{"formula": "Sn(BF₄)F", "sg": "Cc, No. 9", "xc": "r2SCAN and r2SCAN+rVV10", "electronic permittivity": 2.42, "ionic permittivity": 8.55, "refractive index": 1.56, "birefringence": 0.047, "reflectance below the gap": 0.047, "electronic polarisability [Å³ per formula unit]": 7.50}
{"formula": "wolframite InTaO4", "sg": "P2/c", "case": "at 600 K", "xc": "r2SCAN", "frequency below which heat is carried (50%) [cm-1]": 69, "frequency below which heat is carried (90%) [cm-1]": 247}